Formula	Symmetry	Case	Method	Remark	Result
TaReS2Se2	P-6m2	-	PBE+D3(BJ)	-	density of states within about 0.2 eV of the Fermi level 0.735 states/eV per atom
O6PbSr2Ti	P4/mmm	-	SCAN	doubtful: it includes the strain energy of another functional's geometry	formation energy -2.64 eV/atom
ordered Mg0.5Zn0.5SnO3	R3	(0001)-plane biaxial strain: -1%	PBE+D3	-	volume 11.7 Å³/atom
ordered SnGePI0.5Br0.5	-	atomically thin sheet, biaxial strain ε_∥ = +1.5%	PBEsol	doubtful	electron affinity 4.37 eV
ordered AgCl0.5Br0.5	R-3m	(0001)-plane biaxial strain: +3%	revPBE+D3(BJ)	-	volume 22.3 Å³/atom
CuLi2NaS2	P-6m2	-	PBE	-	volume 16.0 Å³/atom
MgZn5O6	Cm	-2.25% biaxial strain in the (001) plane, other dimensions held	PBE	doubtful	energy relative to the unstrained cell 11.91 meV/atom
MoO9W2	P-3m1	(0001) plane strained biaxially by +3.6%, remaining dimensions unchanged	PBE	-	energy relative to the unstrained cell 49.59 meV/atom; mean in-plane stress, positive in tension 15.27 GPa
ordered Sn0.5Ge0.5S0.25Se0.75	Pm	(001) plane strained biaxially by -3%, remaining dimensions unchanged	r²SCAN+rVV10	-	energy relative to the unstrained cell 14.79 meV/atom; mean in-plane stress, positive in tension -3.297 GPa
Li7O6V	R3	-	PET-OMat-S (machine-learned potential)	-	volume 8.8 Å³/atom
LuO4Ta	Pmn21	-	r2SCAN	-	formation energy -3.34 eV/atom
HfN6Ti5	C2/m	-	PET-MAD-S 1.6 (machine-learned potential)	-	volume 9.9 Å³/atom